Calculated properties

Crystal; Symmetry; Theory; Result
C5H9NO4; No. 72; r²SCAN+rVV10; "electron density-of-states effective mass 9.9 m_e; conduction band effective density of states N_c at room temperature 7.8e+20 per cm³; splitting between the lowest and second-lowest conduction bands 0.00 eV; m_h 11 m_e; m_dh* 16 m_e; N_V (300 K) 1.5e+21 per cm³"
Rb4CeAc3S8; No. 166; r²SCAN+rVV10; "electron density-of-states effective mass 11 m_e; conduction band effective density of states N_c at room temperature 8.8e+20 per cm³; separation between the lowest conduction band and the next one of the same spin 0.01 eV; spin splitting between the conduction band edges 0.11 eV; m_dh* 16 m_e; N_V (300 K) 1.6e+21 per cm³"
Rb2PdCrS4; No. 70; r²SCAN+rVV10; "electron density-of-states effective mass 7.1 m_e; conduction band effective density of states N_c at room temperature 4.7e+20 per cm³; splitting between the lowest and second-lowest conduction bands 0.00 eV; m_h 1.4 m_e; m_dh* 2.3 m_e; N_V (300 K) 9e+19 per cm³"
MnGa2Br6Cl2; C2/m; r²SCAN+U+rVV10; "electron density-of-states effective mass 0.53 m_e; conduction band effective density of states N_c at room temperature 9.6e+18 per cm³; separation between the lowest conduction band and the next one of the same spin 0.43 eV; m_h 7.5 m_e; m_dh* 5.5 m_e; N_V (300 K) 3.2e+20 per cm³"
NaLiPo; No. 129; r²SCAN+rVV10; "electron density-of-states effective mass 0.15 m_e; conduction band effective density of states N_c at room temperature 1.5e+18 per cm³; splitting between the lowest and second-lowest conduction bands 0.58 eV; m_h 0.59 m_e; m_dh* 3.0 m_e; N_V (300 K) 1.3e+20 per cm³"
strontium aluminate; No. 178; r2SCAN; "electron density-of-states effective mass 0.45 m_e; conduction band effective density of states N_c at room temperature 7.5e+18 per cm³; splitting between the lowest and second-lowest conduction bands 0.09 eV; m_h 3.7 m_e; m_dh* 4.7 m_e; N_V (300 K) 2.6e+20 per cm³"
BiMg2O2(PO4); Pnma; r2SCAN; "electron density-of-states effective mass 2.5 m_e; conduction band effective density of states N_c at room temperature 1e+20 per cm³; splitting between the lowest and second-lowest conduction bands 0.00 eV; m_h 2.7 m_e; m_dh* 13 m_e; N_V (300 K) 1.1e+21 per cm³"
tetrafluoroethylene; No. 14; r²SCAN+rVV10; "electron density-of-states effective mass 1.7 m_e; conduction band effective density of states N_c at room temperature 5.7e+19 per cm³; splitting between the lowest and second-lowest conduction bands 0.35 eV; m_h 5.4 m_e; m_dh* 7.3 m_e; N_V (300 K) 5e+20 per cm³"
MgHgSe2; No. 12; r²SCAN+rVV10; "electron density-of-states effective mass 0.94 m_e; conduction band effective density of states N_c at room temperature 2.3e+19 per cm³; splitting between the lowest and second-lowest conduction bands 2.01 eV; m_h 0.70 m_e; m_dh* 2.6 m_e; N_V (300 K) 1e+20 per cm³"
sodium bismuth fluoride; No. 123; r2SCAN; "electron density-of-states effective mass 0.53 m_e; conduction band effective density of states N_c at room temperature 9.7e+18 per cm³; splitting between the lowest and second-lowest conduction bands 3.16 eV; m_h 3.6 m_e; m_dh* 6.8 m_e; N_V (300 K) 4.5e+20 per cm³"
rubidium chlorochromate; No. 14; r2SCAN; "electron density-of-states effective mass 11 m_e; conduction band effective density of states N_c at room temperature 8.5e+20 per cm³; splitting between the lowest and second-lowest conduction bands 0.00 eV; m_h 11 m_e; m_dh* 17 m_e; N_V (300 K) 1.8e+21 per cm³"
K2InPuCl8; No. 10; r²SCAN+rVV10; "electron density-of-states effective mass 12 m_e; conduction band effective density of states N_c at room temperature 1.1e+21 per cm³; separation between the lowest conduction band and the next one of the same spin 0.20 eV; spin splitting between the conduction band edges 0.71 eV; m_dh* 20 m_e; N_V (300 K) 2.2e+21 per cm³"